MACE-MPA-0 (machine-learned potential) predicts that a neutral Ge vacancy (site 3 of 7) in SnGe7 in P3m1 (32-atom cell, Sn-rich) has a formation energy E_f of 2.18 eV.
PBEsol predicts that Cl on the S site (site 3 of 5) in Zn6S5Se in No. 156 (sublattice concentration 1/20) (remark: doubtful) has a substitution energy of 1.58 eV.
PBE predicts that Si on the N site (next to 6 Sc) in ordered Sc0.75Al0.25N in No. 221 (sublattice concentration 1/16) has a calculated largest energy gap near the Fermi level of 0.607 eV and a calculated ε(lowest unoccupied) − ε(highest occupied) of 0.000 eV.
PBEsol gives a (001) slab of B20 NiSi in No. 198 (t_film = 6.7 Å) an average nearest-neighbor distance of 2.300 Å, a film thickness measured between the outermost atomic centers of 5.304 Å and a shortest interatomic contact of 2.268 Å.
RPBE gives the (110) surface of AlN in F-43m (6.2 Å film) an IP of 5.63 eV. In experiments on AlN (P63mc), the ionisation energy is 9.5 eV (air-exposed epitaxial film, unchanged after sputter and anneal, synchrotron ARUPS).
PBE+D3(BJ) gives a neutral Al vacancy in zinc-blende AlAs (As-rich environment, 32 atoms per supercell) (remark: doubtful: it includes the strain energy of another functional's geometry) a formation energy E_f of 3.43 eV.
LAK gives Ti on the Al site in Li2GaAlO4 in No. 20 (25% Ti substitution) (remark: doubtful) a total spin magnetic moment of the cell of 1 Bohr magnetons.
PBE gives LaYGeO5 in No. 7 an a of 9.497 Å, a cell length b of 7.248 Å, a unit-cell parameter c of 7.003 Å and a β (conventional cell) of 105.5 deg.
PBEsol predicts that the (010) surface of IrPtGeSi in P21/m (5.4 Å film) has an electronic DOS in a window of about ±0.2 eV centered on the Fermi energy of 0.482 states/eV per atom.
PBE predicts that a (010) slab of HfZrTiN3 in No. 44 (t_film = 6.7 Å) has a work function of 2.42 eV.
PBE+D3(BJ) predicts that Tl3Ag in No. 225 (remark: doubtful) has an electronic DOS in a window of about ±0.4 eV centered on the Fermi energy of 0.442 states/eV per atom.
PBEsol predicts that the (010) surface of WMn in Cmmm (8.6 Å film) has an average nearest-neighbor distance of 2.553 Å, a film thickness measured between the outermost atomic centers of 6.421 Å and a shortest interatomic contact of 2.552 Å.
PBE predicts that a (100) slab of D022-TiGa3 (t_film = 3.7 Å) (remark: doubtful: it includes the strain energy of another functional's geometry) has a γ_surf of 1.44 J/m^2.
EAM (force field) predicts that PtNi2CuAl6 in P3m1 has an average volume per atom of 15.8 Å^3/atom.
PBE+D3(BJ) predicts that an ultrathin sheet of ordered BiBr0.5I2.5 in No. 8 (2-layer) (remark: doubtful) has an electron affinity χ of 4.14 eV.
HSE06 gives an ultrathin sheet of Pt3SeS5 (remark: doubtful) an IP of 7.00 eV.